[r2SCAN+rVV10 with HSE06 band edges] R-3m MoB2(10-14) on Imma SiB3(110) (remark: this method failed a lab check: a barrier's change between two metals on one substrate): barrier height ΦBn = 0.93 eV, barrier height ΦBp = 1.26 eV
[r2SCAN+rVV10 with HSE06 band edges] P-3m1 PtSe2 (0001)/P4_2/mnm TiO2 (110) interface (remark: this method failed a lab check: a barrier's change between two metals on one substrate): barrier height ΦBn = 0.64 eV, barrier height ΦBp = 2.73 eV
[r2SCAN+rVV10 with HSE06 band edges] Mg (0001) on ZrO2 (−111) (baddeleyite type): barrier height ΦBn = 0.95 eV [experiment: Mg on ZrO2: Schottky barrier for electrons = 2.6 eV (ALD film on (100) Si, internal photoemission)]
[r2SCAN with HSE06 band edges] interface between NbPd3 and Si (001) (remark: this method failed its lab check): barrier height ΦBn = 0.48 eV, barrier height ΦBp = 0.63 eV
[r2SCAN with HSE06 band edges] interface between Hf2Pd and c-BN (110) (remark: this method failed its lab check): barrier height ΦBn = 3.11 eV, barrier height ΦBp = 2.67 eV
[r2SCAN with HSE06 band edges] interface between NbRh3 and β-Ga2O3 (100) (remark: this method failed its lab check): barrier height ΦBn = 0.69 eV, barrier height ΦBp = 3.49 eV
[r2SCAN with HSE06 band edges] interface between GdSi and Si (001), with interfacial S (remark: this method failed its lab check; 4f levels left out): barrier height ΦBn = 0.31 eV, barrier height ΦBp = 0.81 eV
[r2SCAN with HSE06 band edges] interface between CoAl and AlAs (110) (remark: this method failed a lab check: a barrier's change between two contacts on one III–V crystal; this method failed a lab check: a barrier's change between two nitrides or other such compounds on Si or Ge): barrier height ΦBn = 0.59 eV, barrier height ΦBp = 1.41 eV
[r2SCAN+rVV10 with HSE06 band edges] I-4 Ti3Ge (110)/R-3m CdCN2 (01-12) interface (remark: this method failed a lab check: a barrier's change between two metals on one substrate): barrier height ΦBn = 1.55 eV, barrier height ΦBp = 2.05 eV
[r2SCAN with HSE06 band edges] interface between Al and GaSb (110) (remark: this method failed a lab check: a barrier's change between two contacts on one III–V crystal; this method failed a lab check: a barrier's change between two nitrides or other such compounds on Si or Ge): barrier height ΦBn = 0.40 eV, barrier height ΦBp = 0.14 eV [experiment: Al on GaSb: Schottky barrier for electrons = 0.6 eV (300 K, n-type; average where reported values spread)]
[r2SCAN with HSE06 band edges] PdCu3 on H-terminated diamond(110) (remark: this method failed its lab check): barrier height ΦBn = 4.83 eV, barrier height ΦBp = 0.47 eV
[r2SCAN+rVV10 with HSE06 band edges] Im-3m Fe (111)/P6_3/mmc MoTe2 (0001) interface (remark: this method failed a lab check: a barrier's change between two metals on one substrate): barrier height ΦBn = 0.35 eV, barrier height ΦBp = 0.86 eV